Computed values

monoclinic ZrHf2S2Se4 in Cm by HSE06@PBE => computed E_gap 1.21 eV
monoclinic Al12As9SbP2 in Pm by PBE (remark: doubtful) => CBM effective mass 0.32 m_e
AuAg9InSn in P4mm, neutral Au-on-Ag antisite (next to 8 Ag, 2 Au and 2 Sn), 24-atom cell by AM05 => D(E) averaged from about 0.4 eV below to about 0.4 eV above E_F 0.289 states/eV per atom
tetragonal MoGeSi(110) in I4mm, 11.5 Å film by PBEsol => mean nearest-neighbour distance 2.565 Å, film thickness (nucleus to nucleus) 9.379 Å, minimum distance between any two atoms 2.494 Å
trigonal GeSi3 in P3m1 by PBEsol (remark: doubtful: it includes the strain energy of another functional's geometry) => enthalpy of formation 0.03 eV per atom
orthorhombic calcium cadmium zinc oxide (CaCdZn2O4) in Amm2 by BLYP+D3 => CBM effective mass 0.22 m_e
trigonal In3As2Sb(11-20) in P3m1, 4.4 Å film by PBEsol => surface energy 0.40 J m-2
orthorhombic lead tin oxide (PbSn3O4) in Amm2, two-dimensional structure, 2 layers by LDA => cleaving energy 0.51 J m-2
hexagonal cadmium(II) telluride by PBEsol => enthalpy of formation -0.37 eV per atom [experimental value: CdTe (F-43m): formation enthalpy -92.5 kJ/mol (single crystal, 298 K)]
rhombohedral Ta2BP(11-20) in R-3m, 5.0 Å film by PBEsol => E_vac − E_F 4.58 eV
Al3N2As in P3m1, (11-20) surface, 9.8 Å film by PBEsol => surface energy 0.55 J m-2
monoclinic gallium aluminum arsenide (Ga7AlAs8) in Pm by PBEsol => computed largest eigenvalue gap in the neighborhood of the Fermi level 0.557 eV, computed E_gap (HOMO-LUMO) 0.557 eV
trigonal Zr2S3Te in P3m1, neutral vacant Te site, 24-atom cell, from the pure elements by PBE+D3(BJ) => E_f 1.33 eV
rhombohedral ScSbSTe2 in R3m, two-dimensional structure, 3 layers by LDA => cleaving energy 0.77 J m-2
tetragonal YGe2TaO8 in I-4 by PBEsol => enthalpy of formation -2.53 eV per atom
IrCu5 in C2/m, (100) surface, 12.5 Å film by PBE => E_vac − E_F 5.07 eV